DFT results

Crystal & Symmetry & Case & Functional & Remark & Result \\
\hline
V_O near the a-HfO₂/1L-WSe₂ interface & - & 6.3 Å into the amorphous HfO2 from interface 1, total charge 0, reaction: among the atoms of the O vacancy + H2, a step that breaks Hf-O, Hf-O, Hf-O and Hf-H and forms Hf-H and Hf-O & HISS + transition-state theory with a kT/h prefactor & one path at one site in one model; a more direct path may be much lower; not checked against measurements & log10 k_−1 (k_−1 in s⁻¹, reverse step, ZPE-corrected) at 125 °C 8.7; log10 k_−1 (k_−1 in s⁻¹, reverse step, ZPE-corrected) at 400 °C 10.7 \\
near-interface Ga vacancy, HfO₂ on (0001) GaN & - & 6.1 Å into the GaN from interface 1, the Ga face, (0001), of GaN against HfO2, at a site bonded to 4 N & HSE06 hybrid DFT & one site in one model; the defect moves or rebonds away from this site & net magnetic moment (spin only) in charge state +3 0.00 Bohr magnetons; closest N–N distance across the vacancy at charge +3 1.26 angstrom \\
iridium (Ir) & Fm3̄m & Pt randomly substituted for Ir, 5.8 per 100 lattice sites & r²SCAN on PBEsol geometries & - & N(E_F) 0.87 states/(eV atom) \\
amorphous In-Ga-Zn-O (In:Ga:Zn = 3:1:2) & - & O atom (bonded to 2 In and 2 Zn; 3.89 Å from the defect) at interstitial H (charge -1; as H on metal; nearest metals Zn at 1.6 Å, Zn at 1.8 Å, Zn at 3.0 Å, Zn at 3.6 Å and Ga at 3.7 Å) & HSE06 on r²SCAN geometries & such values missed their lab check; a learned potential made the glass; usually not the lowest form at this charge; includes a lasting rearrangement of the glass; the sign means little, as η is near 1 & ¹⁷O QCC (C_Q) 1.82 MHz \\